A neutral silver monovacancy (V_Ag) in delafossite AgO2Sc (R-3m) was studied in DFT (r2SCAN), where its M_tot(with vacancy) − M_tot(pristine) equals 0.00 μ_B.